First-principles data

an unsupported ultrathin film of alpha-phase Al$_{2}$O$_{3}$ (corundum, R$\bar{3}$c) consisting of 7 cation layers parallel to (0001) (2×2 surface cell of 78 Å² with 1 Sc on Al sites in the outermost cation layer, unterminated, Miller indices referred to a 4.8 × 4.8 × 13.0 Å cell) was studied in LDA on r2SCAN+rVV10 geometries (remark: not checked against measurements), where its solution energy (taking up bixbyite Sc2O3 and giving off corundum) equals 0.307 eV per Sc and its doping-induced change in the vacuum level difference (dopant-side surface minus opposite surface) equals -0.87 eV.